Compound	Symmetry	Theory	Bulk modulus K [GPa]	experimental value
Rb₂MoS₄	Pnma, orthorhombic	r2SCAN+rVV10	19	-
Ba₃Ga(BO₃)₃	R-3, rhombohedral	r2SCAN meta-GGA	96	-
VCoSi	Pnma	r2SCAN meta-GGA	194	-
Ag2SiTe3	Imm2	r2SCAN+rVV10	47	-
Sc3NiAs2	Pnma	r2SCAN meta-GGA	104	-
Mn₃Ga₄	C2/m, monoclinic	r2SCAN meta-GGA	78	-
Sr2Sn	Pnma	r2SCAN meta-GGA	27	-
anticotunnite Na₂S	-	r2SCAN+rVV10	33	Na2S (antifluorite, Fm-3m): bulk modulus 49.4 GPa
Cu₂HgBr₄	I-42m, tetragonal	r2SCAN+rVV10	25	-
Ca₃SiBr₂	C2/m, monoclinic	r2SCAN+rVV10	29	-
Na₂TlBi	Fm-3m, cubic	r2SCAN+rVV10	27	-
Cd4MnS5	R3m	r2SCAN meta-GGA	60	-
CuAu-type NiPt	-	r2SCAN meta-GGA	234	-
Cu2HgGeSeS3	Cm	r2SCAN meta-GGA	73	-
HgCr₂S₄	Fd-3m, cubic	r2SCAN meta-GGA	89	-
Ga₂Hf₅N₃	R-3m, rhombohedral	r2SCAN meta-GGA	186	-